Calculated properties

amorphous In-Zn mixed oxide with a molar In-to-Zn ratio of 1:2, Zn atom (neighbours O at 1.93, 2.03, 2.05 and 2.10 Å; H at 1.76 Å; nearest metal In at 3.02 Å; 1.76 Å from the defect) at interstitial H (charge 0; as H on metal; nearest metals Zn at 1.8 Å, Zn at 1.8 Å, In at 3.0 Å, In at 3.1 Å and Zn at 3.2 Å) / LAK on r2SCAN geometries (remark: a learned potential made the glass; the structure isn't a minimum in HSE06; this form is never the stable one in HSE06) / s-channel spin population in the atom's projector augmented-wave sphere: -0.008 electrons / np↑ − np↓ within the atomic PAW sphere: -0.002 electrons / l = 2 spin population in the atom's PAW augmentation sphere: 0.074 electrons
[11̄00](112̄8) STGB of hcp Zr / r²SCAN (remark: r2SCAN puts another bulk phase lower; may depend on the cell's size; the boundary is a wide layer) / radius of the largest interstitial hole, to the nearest nucleus: 2.26 angstrom
vapor-phase ligand metathesis of SiF₄ with Al(CH₃)₂Cl giving SiClF₃ and Al(CH₃)₂F / transition-state theory with Eckart tunneling on ωB97M-V//ωB97X-D3(BJ) (remark: not checked against measurements) / high-pressure-limit log₁₀(reaction efficiency per collision) at 100 °C: -8.2 / high-pressure-limit log₁₀(reaction efficiency per collision) at 200 °C: -7.6 / high-pressure-limit log₁₀(reaction efficiency per collision) at 300 °C: -7.2 / high-pressure-limit log₁₀(reaction efficiency per collision) at 400 °C: -6.9
iodine–gold neutral-atom pair in isolation, lowest electronic state found, classical scattering by the repulsive part of the potential, by centre-of-mass energy / scalar-relativistic MP2 (remark: not checked against measurements) / σm at 100 eV: 5.79 Å² / σm at 300 eV: 3.90 Å² / σm at 1000 eV: 2.29 Å² / σm at 3000 eV: 1.28 Å²
H₃PO₄-facilitated water attack on cluster-modeled SiCN (Si(CH₂SiH₃)(OH)₂-NHSiH₃) with Si-N bond rupture in an aqueous medium, 3 further explicit waters, etchant at 1 mol/L, associative path / PBE0-D3(BJ)/SMD//B3LYP-D4 (remark: this method missed its lab check; in ωB97M-V/SMD it lies below a neighboring minimum, so is no barrier from that side) / Gibbs free energy of the second transition state (H transfer) relative to the separated reactants at 25 °C: 25.0 kJ mol⁻¹
magnesium–lead neutral-atom pair in isolation, lowest electronic state found, relative to the separate atoms / scalar-relativistic Hartree-Fock (remark: not checked against measurements; lacks spin-orbit coupling, which matters here) / interaction energy ΔE_int at 1 Å: 132.6 eV / interaction energy ΔE_int at 1.1 Å: 86.32 eV / interaction energy ΔE_int at 1.2 Å: 57.53 eV / interaction energy ΔE_int at 1.3 Å: 39.24 eV / interaction energy ΔE_int at 1.4 Å: 27.26 eV / interaction energy ΔE_int at 1.5 Å: 19.21 eV
pristine Rh(111), reaction HfCl4 → HfCl3* + Cl*, 0.99 nm² cell / r2SCAN+rVV10 (remark: r2SCAN+rVV10's magnetism here may be an artefact) / Bader atomic charge of the Hf atom taking part in the reaction, at the transition state: 2.15 e / Bader atomic charge of the Cl atom taking part in the reaction, at the transition state: -0.49 e
beta-Si3N4 (space group P63/m), Ge on Si's site next to O on N's site, charge -1, Cs symmetry, atom: the defect's O, with 2 Si as neighbours / r²SCAN / on-site force constant along the stiffest axis (all other atoms fixed): 47.0 eV/Å² / intermediate principal value of the onsite force-constant tensor Φii (all other atoms clamped): 16.1 eV/Å² / minimum principal value of the onsite force-constant tensor Φii (all other atoms clamped): 7.41 eV/Å²